α-Al2O3, iridium in an interstitial position, net spin moment: 1 μB for charge +2, 0 μB for charge +1 by r2SCAN (remark: such values missed their lab check) → emission width at 0 K (electron capture at charge +2) 0.61 eV, emission width at 0 K (hole capture at charge +1) 0.65 eV
bare Ru(0001), band of the umbrella of CH3 bonded to Si (one mode per cell) at the reacting site before the step Cl* + SiMe3* → SiMe3Cl (earlier: SiMe3Cl dissociates at its bond to Cl), 1.0 nm² cell by PBEsol (remark: not checked against measurements) → infrared intensity (per cell, field normal to the surface) 2.4 km/mol
antipolar orthorhombic (Pbca) Hf0.5Zr0.5O2 with V on 12.5% of the cation sites and N on 6.25% of the anion sites, stress-free, one quasi-random Hf14Zr14V4O60N4 cell by PBEsol (remark: not checked against measurements) → theoretical band gap (counting any defect levels) 2.07 eV
non-crystalline SiCN hydrogenated to 39 at.% H (cell formula Si36N22C28H54), reaction Si-CH3 + CH3OH → Si-OCH3 + CH4 of one molecule with one Si-CH3 bond, a single typical 1.87 Å bond between the attacked Si (bound to 1 N, 3 C) and the leaving C (bound to 3 H, 1 Si, angles to the bond 111°, 111°, 112°) by transition-state theory on r2SCAN+rVV10 (remark: not checked against measurements; the glass is a bond-switching model; may be several orders of magnitude too high; no tunnelling or back reaction) → log10 of the rate constant in s⁻¹ (once the molecule is beside the bond, 25 °C) -25.5, log10 of the rate per bond in s⁻¹ (in equilibrium with the gas at 1 bar, 25 °C) -25.6
Mo (110), bare, reaction MoO2Cl2 → MoO2Cl* + Cl* at a full inhibitor layer of bis(dimethylamino)dimethylsilane (bound by SiMe2(NMe2)2 → SiC6H17N2* + ½ H2; 2.0 per nm²), supercell area of 1.54 nm² by optB88-vdW//r2SCAN+rVV10 (remark: not checked against measurements; the inhibitors move aside, over an unknown barrier; the top may be a constrained point on the way into the layer) → transition-state energy (relative to the separated reactants) -1.27 eV
a-HfO2 with an OH site density of 6.7 sites/nm², tetrakis(dimethylamido)hafnium adsorbed on a full inhibitor layer of butylamine (bound by BuNH2 + OH* → C4H10N* + H2O; 4.2 per nm²), 1.19 nm² periodic slab, gas held at 10 Pa by transition-state theory on ωB97M-V//r2SCAN+rVV10 (remark: not checked against measurements; one patch of a glass that a learned potential made; with estimated vibrations) → log10 of the equilibrium fractional coverage by the intact molecule, ignoring reactions (250 °C) -7.9
heavily tin-doped β-Ga2O3 (C2/m) with dopants occupying 4.17% of the gallium sites (1.6×10²¹ atoms/cm³), neutral dopants periodically arranged on Cs sites with 6-fold oxygen coordination, undoped lattice constants from r2SCAN, SOC omitted by HSE06 on r2SCAN geometries (remark: not checked against measurements; the Fermi level is uncertain) → Fermi level above the conduction band edge 1.410 eV
gas-phase dissociative ionization e⁻ + MeCH=NH → CH2CHNH⁺ (rearranged) + H + 2 e⁻, parent molecule: ethanimine by ωB97M-V//ωB97X-D3(BJ) → thermochemical threshold energy at 0 K 11.98 eV